Calculated properties

Calculations on Na3AlP2 [Ibam] with r²SCAN yield an E_f of -0.66 eV per atom.

Calculations on Rb4Cr3Cl10 [P-1] with r²SCAN+U+rVV10 yield an E_f of -1.79 eV per atom.

Calculations on POI3 [P21/m] with optB86b-vdW yield an E_f of -0.46 eV per atom.

With r²SCAN, we obtain for Cr(SO4)(OH) [C2/c] an E_f of -1.69 eV per atom.